Computed values

Compound	System	Theory	Remark	Attractive interaction energy with a neighbouring Ti vacancy (negative if repulsive) [eV]	Migration barrier into a neighboring Ti vacancy [eV]	Activation energy of the vacancy hop relative to that of Ti itself (difference in barriers minus vacancy binding) [eV]
Hf_Ti substitutional defect in amorphous Ti42Si8N50	averaged over sites	RPBE on r²SCAN geometries	not checked against measurements; a learned potential made the glass; sites were chosen for an easy hop of the host's atom	0.07	0.85	-0.27